DFT results

- ordered FrCl0.25Br0.75 in Pm-3m, cubic: HLE17 calculated largest energy gap near the Fermi level 5.457 eV, calculated HOMO-LUMO energy gap ΔEHL 5.457 eV
- Ra2CaSeO6 in Fm-3m, neutral O vacancy, 40-atom cell: LAK calculated largest energy gap near the Fermi level 1.733 eV, calculated HOMO-LUMO energy gap ΔEHL 1.733 eV
- ilmenite nickel titanium oxide: r2SCAN (remark: not the ground state) calculated largest energy gap near the Fermi level 2.163 eV, calculated HOMO-LUMO energy gap ΔEHL 2.163 eV
- Ba3 O4 Pt1 in I4/mmm, tetragonal: HSE12 calculated largest energy gap near the Fermi level 3.518 eV, calculated HOMO-LUMO energy gap ΔEHL 3.518 eV
- N16 Re1 Si11 in P1, triclinic: AK13 (remark: doubtful) calculated largest energy gap near the Fermi level 1.610 eV
- Mg2 S1 Te6 Zn5 in R3m, rhombohedral, neutral missing tellurium atom (site 2 of 6), supercell of 42 atoms: PBEsol+D3(BJ) calculated largest energy gap near the Fermi level 1.220 eV, calculated HOMO-LUMO energy gap ΔEHL 1.220 eV
- Al1 Ga3 In1 N6 Sc1 in R3, rhombohedral, neutral missing nitrogen atom (next to 3 Ga and 1 In), supercell of 24 atoms: PBEsol calculated largest energy gap near the Fermi level 1.903 eV, calculated HOMO-LUMO energy gap ΔEHL 0.000 eV
- karrooite (magnesium dititanate), palladium on the titanium site, substitution level 1/12: r2SCAN+D3(BJ) calculated largest energy gap near the Fermi level 2.147 eV, calculated HOMO-LUMO energy gap ΔEHL 2.147 eV; vs observed: undoped MgTi2O5 (Cmcm): band gap 3.6 eV (298 K)